DFT results

Task: estimate the r2SCAN molecular dynamics result for the S knock-on in MoS$_2$ (molybdenum(IV) sulfide) (2H stacking, CN = 3 (Mo), N = 150 atoms, T = 0 K, lattice from r2SCAN+rVV10, recoil tilted ~3° from [10-10], 65° from the vector to a bonded atom, impact parameter b = 1.4 Å for the Mo 3.7 Å downrange, E$_{PKA}$ = 15.7 eV, single run).
Answer: number of surviving Mo vacancies 0.00, number of surviving S vacancies 1, residual misplaced atom count (interstitial, shifted or anti-site) 1, number of replacement atoms (excluding antisites) 0.00 and final PKA displacement 4.1 Å